TiH (space group Fm-3m), element: H
functional: PBEsol, harmonic
softest optical mode frequency at q = 0 in GGA-PBEsol (negative if unstable): 932 1/cm
highest Γ-point phonon frequency without LO-TO splitting (PBEsol): 932 1/cm
lowest cell-doubling zone-boundary phonon frequency from PBEsol (imaginary frequencies given as negative): 158 1/cm
maximum phonon frequency (PBEsol): 962 1/cm